Computed values

| formula | space group | system | functional | remark | result |
|---|---|---|---|---|---|
| short-circuited TiN(110)/Hf0.5Zr0.5O2(001)/TiN(110) capacitor with a ferroelectric Pca2_1 film | - | 8 cation planes thick, ordered alloy, rock-salt TiN strained to fit the film, abrupt single-domain model, polarization counted from cubic fluorite, at the interface that the polarization points away from | r2SCAN+rVV10 | not checked against measurements; the film reconstructed here | areal density of contacts from the film's Hf to the electrode's Ti 10.1 per nm²; shortest length of contacts from the film's Hf to the electrode's Ti 2.86 Å; mean length of contacts from the film's Hf to the electrode's Ti 3.38 Å |
| hexagonal Os (osmium) | P63/mmc | isolated 0.86 nm thick (0001) slab, 4 monolayers | RPBE on rescaled r2SCAN geometries | this method missed its lab check on elements' work functions | work function 5.17 eV |
| HN(CH3)2 adsorbed on the Si-terminated (112) surface of tetragonal MoSi2 precovered with Si at 14.5 nm⁻² | - | slab cell with a surface area of 1.24 nm² | optB88-vdW//rev-vdW-DF2 | the same calculation in rev-vdW-DF2 missed its lab check on clean surfaces; the surface itself rearranges; the layer rearranges into a higher form than its reference, and a lower one may exist; the layer is metastable | adsorption energy (negative if bound) -1.47 eV; change in adsorption energy from the clean surface (positive if weaker) -0.04 eV |
| MoF6(a) → MoF5(a) + F(a) on the Mo(110) surface with a preadsorbed hydrogen density of 5.3 atoms/nm² | - | slab cell with a surface area of 1.12 nm² | r2SCAN+rVV10//rev-vdW-DF2 | the same calculation in rev-vdW-DF2 missed its lab check on clean surfaces' barriers; DFT didn't follow the whole path; the saddle is mainly another motion than the bond's breaking; the clean surface's value is doubtful; further bonds break past the saddle; it binds differently on the clean surface | energy of the transition state less that on the clean surface, both relative to the gas -0.12 eV |